1. Al(N(CH3)2) adsorbate on RhAl(110) with mixed Al/Rh termination: rev-vdW-DF2 minimum adsorbate–surface Al–Rh distance 2.44 Å, nearest-neighbour distance from adsorbate Al to surface Al 2.88 Å, r(Al–N) within the adsorbate 1.78 Å, r(C–N) within the adsorbate 1.45 Å